Simulation summary

Compound	Symmetry	System	Functional	Remark	Result	lab value
Ba1 O5 Pt1 Y2	P4/mbm	-	r2SCAN	-	magnetic moment 0.00 μB per atom	-
Pr3Mg4Tl4	Immm	-	r2SCAN	-	shear modulus μ 37 GPa; E-modulus 90 GPa	-
La1 Pd5	P6/mmm	(30-31) surface plane	r2SCAN	-	workfunction 4.08 eV	-
Mn3 Na2 O7	P-1	-	r2SCAN+U	the magnetic order is undecided	magnetic moment 0.75 μB per atom	-
Cu1 Na3 O2	Ibam	-	r2SCAN	without LO-TO splitting	top zone-centre optical mode 534 cm-1	-
Sr2BiO4	Pbam	-	r2SCAN	-	mean atomic volume 16.2 Å^3/atom	-
Pt2 Y1 Zn4	I4/mmm	-	r2SCAN	-	root mean square Fermi velocity 7.19 10⁵ m/s; plasma frequency along the a axis 5.12 eV; ωp,b 5.12 eV; unscreened plasma frequency along c 4.19 eV	-
ordered MgSe0.5S0.5	R3m	-	HSE06	-	computed smallest direct band-gap energy Eg,dir 3.73 eV	-
AuPb3	I-42m	-	PBEsol	-	transport spin polarization (negative if minority spins dominate) 0.00 %	-
Al1 Cr1 Fe2	F-43m	(110) surface plane	r2SCAN	-	workfunction 4.76 eV	-
corundum (Al2O3)	-	-	r2SCAN	-	computed band gap Eg 7.14 eV	band gap 8.8 eV (α, direct)
F5 Mg1 Sb1	C2/c	-	an optimally tuned hybrid (PBE-based)	-	tuned SR EXX fraction 46.7 %; Wannier spread Ω of the orbital used for tuning 0.57 Å²	-
Ag4 Zn2 Zr3	I4/mmm	-	r2SCAN	-	formation energy per atom -0.07 eV/atom	-
ZrSi2-type LuGe2	-	(111) surface plane	r2SCAN	-	workfunction 4.02 eV	-
In4 Sb3 Se1	I4/mmm	(101) surface plane	r2SCAN+rVV10	-	surface energy σ 0.58 J/m^2	-
Ge1 Rh1 Sr2	R3m	-	r2SCAN	-	electron-phonon resistivity at 300 K 35.2 uOhm cm	-
Cr1 N2	P6_3/mmc	-	r2SCAN	-	mean atomic volume 7.8 Å^3/atom	-
O7 Pb1 Ti3	P2_1/m	-	an optimally tuned hybrid (PBE-based)	-	tuned SR EXX fraction 19.1 %; Wannier spread Ω of the orbital used for tuning 2.07 Å²	-
Li1 Nb2 O5	Cmcm	-	HSE06	-	maximum local magnetic moment 0.16 μ_B; volume magnetization μ0M 0.00 T	-
half-Heusler NbRuSb	F-43m	-	Boltzmann equation in r2SCAN+rVV10	-	wave-like tunneling fraction of the lattice thermal conductivity at 300 K from the Boltzmann transport equation with r2SCAN 0.00 %; ratio of maximum to minimum directional lattice thermal conductivity at 300 K from the Boltzmann transport equation with the r2SCAN functional 1.00; 300 K lattice thermal conductivity (LTC) in the lowest-κ direction from r2SCAN Boltzmann transport calculations 24.44 W/(m K); r2SCAN BTE mode-averaged phonon linewidth normalized by frequency at 300 K 0.30 %; average lattice thermal conductivity at 300 K (r2SCAN+rVV10) 24.4 W/(m K)	-
Ca2PI	R-3m	-	PBEsol, with the gap widened to HSE06's	-	ε∞ (scissor-corrected to the HSE06 gap) 5.4; ε_static (Eg widened to the HSE06 value) 12.9	-
rock-salt TiN	Fm-3m	-	r2SCAN	-	density 5.39 g/cm³; ΔE vs. competing phases -66 meV per atom; Fermi-level density of states 0.41 per eV per atom	density 5.44 g/cm³ (cubic, theoretical (X-ray) density)
Si1 V1 Zr1	P4/nmm	-	r2SCAN+D4	-	formation energy per atom -0.82 eV/atom	-
B6 Hf1 Ta4	Cmmm	-	r2SCAN	-	bulk modulus 291 GPa	-
Ge2 Te3	C2/m	-	r2SCAN+rVV10	-	bulk modulus 12 GPa	-
C14 TiCr2	P6_3/mmc	-	r2SCAN	-	density 6.35 g/cm³; ΔE vs. competing phases 103 meV per atom; energy of cohesion 3.78 eV/atom; Fermi-level density of states 0.53 per eV per atom	-
Ni3 Sb2 Te2	Cm	-	r2SCAN+rVV10	-	mean atomic volume 19.5 Å^3/atom	-
L21 Cu2ZrIn	-	-	r2SCAN	-	λ⟨ω²⟩ (r2SCAN) 74 meV²; r2SCAN logarithmically averaged phonon energy ħω_log 13.0 meV	-
Ga3AlP4	I-42m	(211) surface	r2SCAN	-	surface energy σ 1.12 J/m^2	-
O12 Sm6 W1	R-3	-	HSE06	4f levels left out	computed smallest direct band-gap energy Eg,dir 4.46 eV	-
Cd5 Pr2	Ibam	-	r2SCAN	-	energy width of the hyperbolic regime 0.00 eV; C* (CIE L*C*h) 4; L* value 77; a* (redness/greenness) 0.00; yellowness (b*) -4; smallest eigenvalue of the plasma frequency tensor 2.50 eV	-
O6 Pd1 Sr1 Te1	P312	-	HSE06	-	mean atomic volume 14.0 Å^3/atom	-